Simulation summary

[PET-MAD-S 1.6 (machine-learned potential)] Ag2AlCu (No. 99) (remark: doubtful: it relaxed to a cell whose proportions differ from the given one's by over 8%): elastic constant C44 = 61.65 GPa, Poisson's ratio (Hill average) = 0.349, longitudinal speed of sound in a polycrystal = 4.096 km/s, transverse speed of sound in a polycrystal = 1.973 km/s, elastic Debye temperature = 267.0 K
[PET-OMat-S (machine-learned potential)] Bi2Fe (No. 140): elastic constant C44 = 13.36 GPa, Poisson's ratio (Hill average) = 0.385, longitudinal speed of sound in a polycrystal = 2.878 km/s, transverse speed of sound in a polycrystal = 1.246 km/s, elastic Debye temperature = 145.9 K
[PET-OMat-S (machine-learned potential)] Ti4CuC2Sb (P-6m2) (remark: doubtful: the cell is unstable against strain in DFT): elastic constant C44 = 50.22 GPa, Poisson's ratio (Hill average) = 0.309, longitudinal speed of sound in a polycrystal = 5.944 km/s, transverse speed of sound in a polycrystal = 3.126 km/s, elastic Debye temperature = 431.1 K
[PET-OMat-S (machine-learned potential)] Mg4SnS4Te (R3m): elastic constant C44 = 38.44 GPa, Poisson's ratio (Hill average) = 0.245, longitudinal speed of sound in a polycrystal = 5.310 km/s, transverse speed of sound in a polycrystal = 3.084 km/s, elastic Debye temperature = 370.5 K
[rev-vdW-DF2] PtSn2Te6 (No. 164): elastic constant C44 = 9.97 GPa, Poisson's ratio (Hill average) = 0.362
[MACE-MPA-0 (machine-learned potential)] MgMn6Se5Te2 (No. 160) (remark: not the ground state): elastic constant C44 = 12.06 GPa, Poisson's ratio (Hill average) = 0.341, longitudinal speed of sound in a polycrystal = 3.788 km/s, transverse speed of sound in a polycrystal = 1.862 km/s, elastic Debye temperature = 203.6 K
[PET-OMAD-S (machine-learned potential)] B4VY (No. 191): elastic constant C44 = 197.4 GPa, Poisson's ratio (Hill average) = 0.145, longitudinal speed of sound in a polycrystal = 9.265 km/s, transverse speed of sound in a polycrystal = 5.971 km/s, elastic Debye temperature = 921.4 K
[PET-MAD-S 1.6 (machine-learned potential)] GaTiZnZr (No. 119): elastic constant C44 = 83.42 GPa, Poisson's ratio (Hill average) = 0.281, longitudinal speed of sound in a polycrystal = 5.132 km/s, transverse speed of sound in a polycrystal = 2.831 km/s, elastic Debye temperature = 365.9 K
[MACE-MPA-0 (machine-learned potential)] CuRh3 (No. 123): elastic constant C44 = 136.4 GPa, Poisson's ratio (Hill average) = 0.297, longitudinal speed of sound in a polycrystal = 5.571 km/s, transverse speed of sound in a polycrystal = 2.994 km/s, elastic Debye temperature = 416.4 K
[PET-OMAD-S (machine-learned potential)] B2C2Sr (No. 140): elastic constant C44 = 57.02 GPa, Poisson's ratio (Hill average) = 0.215, longitudinal speed of sound in a polycrystal = 8.230 km/s, transverse speed of sound in a polycrystal = 4.961 km/s, elastic Debye temperature = 721.7 K
[PET-OMat-S (machine-learned potential)] C4MoSiTi2 (No. 156): elastic constant C44 = 42.27 GPa, Poisson's ratio (Hill average) = 0.353, longitudinal speed of sound in a polycrystal = 7.588 km/s, transverse speed of sound in a polycrystal = 3.613 km/s, elastic Debye temperature = 521.6 K
[PET-OMAD-S (machine-learned potential)] Ag4Pt2InAl (P-6m2): elastic constant C44 = 17.95 GPa, Poisson's ratio (Hill average) = 0.397, longitudinal speed of sound in a polycrystal = 3.760 km/s, transverse speed of sound in a polycrystal = 1.556 km/s, elastic Debye temperature = 201.0 K
[SevenNet-l3i5 (machine-learned potential)] Be3CdS2Se2 (No. 160): elastic constant C44 = 23.20 GPa, Poisson's ratio (Hill average) = 0.326, longitudinal speed of sound in a polycrystal = 5.276 km/s, transverse speed of sound in a polycrystal = 2.682 km/s, elastic Debye temperature = 340.1 K
[PET-OMAD-S (machine-learned potential)] w-BN (P63mc): elastic constant C44 = 313.8 GPa, highest zone-centre vibration of the computed cell = 1132 cm⁻¹, Poisson's ratio (Hill average) = 0.128, longitudinal speed of sound in a polycrystal = 15.54 km/s, transverse speed of sound in a polycrystal = 10.14 km/s, elastic Debye temperature = 1835 K; vs experiment: longitudinal speed of sound = 16000 m/s, or 16 km/s (wurtzite, orientational average, inelastic X-ray scattering), transverse speed of sound = 11450 m/s (wurtzite, orientational average, inelastic X-ray scattering), Debye temperature = 1400 K (wurtzite, 300 K); BN (cubic, F-43m): Poisson's ratio = 0.12 (polycrystal, 298 K)
[SevenNet-l3i5 (machine-learned potential)] CuRhTaZn (No. 119): elastic constant C44 = 35.42 GPa, Poisson's ratio (Hill average) = 0.438, longitudinal speed of sound in a polycrystal = 4.231 km/s, transverse speed of sound in a polycrystal = 1.409 km/s, elastic Debye temperature = 196.1 K
[PET-MAD-S 1.6 (machine-learned potential)] CsKYInCl6 (R3): elastic constant C44 = 5.90 GPa, Poisson's ratio (Hill average) = 0.342, longitudinal speed of sound in a polycrystal = 2.887 km/s, transverse speed of sound in a polycrystal = 1.414 km/s, elastic Debye temperature = 145.6 K
[DFT (PBEsol)] B2 CuPd: elastic constant C44 = 105.7 GPa, Poisson's ratio (Hill average) = 0.368
[SevenNet-l3i5 (machine-learned potential)] CaZrCu2 (P4/mmm): elastic constant C44 = 31.32 GPa, Poisson's ratio (Hill average) = 0.338, longitudinal speed of sound in a polycrystal = 4.582 km/s, transverse speed of sound in a polycrystal = 2.267 km/s, elastic Debye temperature = 280.3 K
[SevenNet-l3i5 (machine-learned potential)] Al3Ta2W (No. 166): elastic constant C44 = 75.75 GPa, Poisson's ratio (Hill average) = 0.306, longitudinal speed of sound in a polycrystal = 5.058 km/s, transverse speed of sound in a polycrystal = 2.672 km/s, elastic Debye temperature = 350.9 K
[SevenNet-0 (machine-learned potential)] LaCoNiB2 (I-4m2): elastic constant C44 = 39.10 GPa, Poisson's ratio (Hill average) = 0.342, longitudinal speed of sound in a polycrystal = 5.386 km/s, transverse speed of sound in a polycrystal = 2.643 km/s, elastic Debye temperature = 372.8 K
[DFT (PBEsol)] InMgRbSr (No. 216): elastic constant C44 = 16.56 GPa, Drude plasma energy (mean over directions) = 3.365 eV, resistivity times mean free path, ρλ (mean over directions) = 19.59 10⁻¹⁶ Ω m², Poisson's ratio (Hill average) = 0.320
[PET-MAD-S 1.6 (machine-learned potential)] BaCdGaPd (No. 160): elastic constant C44 = 16.38 GPa, Poisson's ratio (Hill average) = 0.344, longitudinal speed of sound in a polycrystal = 3.255 km/s, transverse speed of sound in a polycrystal = 1.586 km/s, elastic Debye temperature = 178.2 K
[PET-OMat-S (machine-learned potential)] NbIrGa (P-62m): elastic constant C44 = 80.31 GPa, Poisson's ratio (Hill average) = 0.307, longitudinal speed of sound in a polycrystal = 5.035 km/s, transverse speed of sound in a polycrystal = 2.657 km/s, elastic Debye temperature = 352.3 K
[PET-OMat-S (machine-learned potential)] Be4CdSSe4 (No. 119): elastic constant C44 = 45.59 GPa, Poisson's ratio (Hill average) = 0.258, longitudinal speed of sound in a polycrystal = 5.279 km/s, transverse speed of sound in a polycrystal = 3.016 km/s, elastic Debye temperature = 375.1 K